Simulation summary

| crystal | symmetry | system | method | remark | principal ²⁷Al hyperfine value (smallest in size) [MHz] | principal ²⁷Al hyperfine value (middle in size) [MHz] | principal ²⁷Al hyperfine value (largest in size) [MHz] |
|---|---|---|---|---|---|---|---|
| α-Al2O3 | R-3c | Cl on O's site next to Mg on Al's site, charge +1, spin 1/2, about C1 symmetry, nucleus: Al with 6 O at 1.86 to 1.96 Å, 1.96 Å from the atom with the most spin | HSE | this charge is never the stable one; the isotropic part lacks core polarization | -12.0 | -14.6 | -14.7 |